Computed values

orthorhombic Be₂Na₂Si₃O₉ (space group Pnma) | r2SCAN (remark: without LO-TO splitting) | maximum zone-center phonon frequency (no LO-TO splitting) 1176 1/cm
rhombohedral Zn₅Se₄S (space group R3m) | r2SCAN (remark: without LO-TO splitting) | maximum zone-center phonon frequency (no LO-TO splitting) 318 1/cm
trigonal ZnAgTlF₆ (space group P-31c) | r2SCAN (remark: without LO-TO splitting) | maximum zone-center phonon frequency (no LO-TO splitting) 426 1/cm
trigonal Nb₄Sr₅O₁₅ (space group P-3c1) | r2SCAN (remark: without LO-TO splitting) | maximum zone-center phonon frequency (no LO-TO splitting) 849 1/cm
hexagonal GaHf₅Sb₃ (space group P6₃/mcm) | r2SCAN (remark: without LO-TO splitting) | maximum zone-center phonon frequency (no LO-TO splitting) 233 1/cm
CoSeO3·H2O (space group P21/c) | r2SCAN+U+rVV10 (remark: without LO-TO splitting) | maximum zone-center phonon frequency (no LO-TO splitting) 3579 1/cm
tetragonal FeSr₂SbO₆ (space group I4/m) | r2SCAN+U (remark: has imaginary modes; without LO-TO splitting) | maximum zone-center phonon frequency (no LO-TO splitting) 764 1/cm
monoclinic RuAg₂SrF₈ (space group P2/m) | r2SCAN (remark: without LO-TO splitting) | maximum zone-center phonon frequency (no LO-TO splitting) 580 1/cm